Compound; Symmetry; Functional; Formation energy per atom [eV atom⁻¹]
Y3Zr2Sn2Sb; No. 129; r²SCAN; -0.9
BaAc2GeSe2; No. 51; r2SCAN+rVV10; -1.9
Ba2Th2ScSb3S2; No. 139; r2SCAN+rVV10; -1.6
Nb3Te4; No. 176; r²SCAN; -0.6
CoZn; No. 141; r²SCAN; 0.0
DyRh2Ge2; No. 139; r²SCAN; -1.0
SnSbTeSeI; P321; r2SCAN+rVV10; -0.3
Bi2MgS4; Pnma; r²SCAN; -0.7
AuNb29N50; No. 38; r²SCAN; -0.9
Nb3Sb; No. 223; MS2; -0.4
chalcopyrite copper aluminium disulphide; -; r2SCAN+rVV10; -1.0
InZr2N3; No. 164; r²SCAN; -1.3
NiAl3Si2O10; Pnn2; r²SCAN; -2.8
Zr2AlN; No. 63; r²SCAN; -1.2
Al2VTe4; No. 166; r2SCAN+rVV10; -0.6
CuZr2(AsO4)3; No. 167; r²SCAN; -2.0